First-principles data

Formula  Symmetry  Functional  B$_{0}$ [GPa]
Sc4TaNb3O16  Pmm2  PBEsol  201
Ca6Ta7N14  R-3  r2SCAN  201
ordered Zr$_{0.5}$Ti$_{0.5}$Te$_{2}$  P2/m, no. 10  r2SCAN+rVV10  29
Mo$_{6}$O$_{3}$Br$_{8}$  Pm-3m, no. 221  r2SCAN  52
Mg$_{2}$PtAu  Fm-3m, no. 225  r2SCAN+rVV10  117
RbVTeO$_{6}$  Ima2, no. 46  r2SCAN+U  105
Gd$_{6}$WO$_{12}$  R-3, no. 148  r2SCAN  150
ordered Hf$_{2}$In$_{0.5}$Ga$_{0.5}$C  Pmma, no. 51  r2SCAN  143